BaSe2Mo2O11 (No. 36), ε_biax = +0.75% in the (010) plane | optB88-vdW | effective mass of electrons 2.12 m0
CI3F (No. 62), external pressure of 3 GPa | rVV10 (remark: doubtful) | effective mass of electrons 1.19 m0
C10H6Tl2F4N4 (C2/m), at 1 GPa | N12 | effective mass of electrons 2.15 m0
Ca3BeN2O (No. 123) | PBEsol+U | effective mass of electrons 0.34 m0
Mg2AlVO6 (R3) | HSE06 | effective mass of electrons 2.19 m0
Mg6Te5Se (No. 12), +1.2% [001]/[010] shear strain | revTPSS (remark: doubtful) | effective mass of electrons 0.23 m0
C3H6O (No. 14) | rVV10 | effective mass of electrons 3.32 m0
HfSiO4 (No. 65) | LDA | effective mass of electrons 0.54 m0
Mg3N2 (P-3m1), -1.5% biaxial strain in the (11-20) plane | HSE06 | effective mass of electrons 0.21 m0
Na2SnBrI3 (No. 107), external pressure of 1.5 GPa | HSE06 | effective mass of electrons 0.13 m0
sodium yttrium lanthanum oxide Na2YLaO4 (No. 10) | HSE06 | effective mass of electrons 0.46 m0
hexagonal WO3 (P6/mmm) | HSE06 | effective mass of electrons 0.28 m0 [experiment: WO3 (P21/c): electron mass = 0.9 m_e (298 K, approximate value)]
wurtzite BP (No. 186), +2.25% [1-100]/[11-20] shear strain | PBEsol (remark: doubtful) | effective mass of electrons 0.31 m0 [experiment: unstrained BP (zincblende, F-43m): electron mass = 0.67 m_e (300 K)]
calcium magnesium oxide Ca2MgO3 (No. 164) | mBEEF | effective mass of electrons 0.74 m0
C4H4O2 (No. 4) | r²SCAN+D3(BJ) | effective mass of electrons 1.83 m0
KCdCl2Br (No. 123) | BLYP | effective mass of electrons 0.19 m0